Relaxed structures from a DFT study of the reaction HCl* → Cl* + H* on Si-terminated Mo3Si(110) precovered with 8.9 Cl per nm²

They can include metastable forms and reference structures, such as a clean host or a free molecule. Learned potentials proposed many of the starting structures, and made any amorphous part.

A slab (Cl12Mo48Si24), relaxed in rev-vdW-DF2 with the first 32 atoms held:
84
Lattice="11.9807 0 0 -3.9936 11.2955 0 0 0 25" pbc="T T F"
Si 5.99 0 6
Si 9.984 1.412 6
Si 1.997 2.824 6
Si 5.99 4.236 6
Si -1.997 5.648 6
Si 1.997 7.06 6
Si 5.99 8.472 6
Si -1.997 9.884 6
Mo 0.499 0.706 6.865
Mo 3.494 0.706 6.865
Mo -0.499 3.53 6.865
Mo 8.486 3.53 6.865
Mo 4.493 6.354 6.865
Mo 7.488 6.354 6.865
Mo 0.499 9.178 6.865
Mo 3.494 9.178 6.865
Mo 7.987 0.706 7.729
Mo 5.99 2.118 7.729
Mo 3.994 3.53 7.729
Mo 1.997 4.942 7.729
Mo 0 6.354 7.729
Mo -1.997 7.766 7.729
Mo 7.987 9.178 7.729
Mo 5.99 10.589 7.729
Mo 1.498 2.118 8.594
Mo 10.483 2.118 8.594
Mo 6.489 4.942 8.594
Mo 9.485 4.942 8.594
Mo 2.496 7.766 8.594
Mo 5.491 7.766 8.594
Mo -1.498 10.589 8.594
Mo 1.498 10.589 8.594
Si 3.984 1.434 9.406
Si 7.962 2.808 9.442
Si 0.019 4.252 9.421
Si 3.986 5.654 9.415
Si 0.001 8.446 9.412
Si 4.017 9.863 9.425
Si 7.961 11.269 9.41
Si 8.002 7.072 9.462
Mo 9.413 0.638 10.303
Mo 6.528 0.752 10.326
Mo 5.428 3.45 10.339
Mo -2.538 9.098 10.349
Mo 2.55 3.655 10.365
Mo 1.445 6.263 10.411
Mo -1.455 6.393 10.412
Mo 6.575 9.205 10.419
Mo 1.992 0.696 11.046
Mo -0.006 2.12 11.081
Mo 9.986 3.496 11.101
Mo 8.001 4.933 11.097
Mo 6.008 6.35 11.108
Mo 3.98 7.748 11.119
Mo 1.991 9.196 11.096
Mo -0.004 10.581 11.095
Mo 4.378 1.896 12.004
Mo -0.45 7.969 12.034
Mo 4.31 10.484 12.032
Mo 7.65 10.798 12.034
Mo 7.548 2.154 12.102
Mo 0.344 4.695 12.183
Mo 3.703 5.218 12.168
Mo 8.585 7.636 12.216
Si 1.974 2.754 12.625
Si 6.038 4.258 12.636
Si 9.896 1.391 12.697
Si 2.011 7.196 12.765
Si 5.875 8.48 12.751
Si -2 10.061 12.801
Si 1.971 11.286 12.848
Si 9.791 5.272 12.925
Cl -1.65 7.307 14.076
Cl 3.128 2.166 14.339
Cl 7.088 7.542 14.337
Cl 11.123 0.577 14.358
Cl 6.541 3.132 14.397
Cl 4.712 9.609 14.36
Cl 0.539 4.622 14.516
Cl 3.891 5.3 14.509
Cl 9.303 4.552 14.848
Cl 1.737 7.702 14.768
Cl -1.755 10.308 14.878
Cl 1.719 11.103 14.929
